Simulation summary

1. ligand-exchange intermediate for PtF₆(g) + SiH₂I₂(g) → PtF₅I(g) + SiH₂FI(g), triplet, whose only reacting bonds are the old Pt-F and the new Si-F: ωB97X-D3(BJ) Pt-F internuclear distance for the bond broken in going from reactants to products 2.10 Å, Mayer bond order (MBO) of the Pt–F bond cleaved during the reaction 0.27, Si-I internuclear distance for the bond broken in going from reactants to products 6.09 Å, Mayer bond order (MBO) of the Si–I bond cleaved during the reaction 0.00, Pt-I internuclear distance for the bond formed in going from reactants to products 3.40 Å, bond order (Mayer) of the Pt–I bond formed on going from reactants to products 0.00
2. initial complex formed between PtF₆ and CH₃SH in the gas phase before protolytic cleavage to Pt(CH₃S)F₅ and HF, spin multiplicity 3: ωB97X-D3(BJ) Pt-F internuclear distance for the bond broken in going from reactants to products 2.04 Å, Mayer bond order (MBO) of the Pt–F bond cleaved during the reaction 0.42, H-S internuclear distance for the bond broken in going from reactants to products 1.67 Å, Mayer bond order (MBO) of the H–S bond cleaved during the reaction 0.49, Pt-S internuclear distance for the bond formed in going from reactants to products 3.95 Å, bond order (Mayer) of the Pt–S bond formed on going from reactants to products 0.00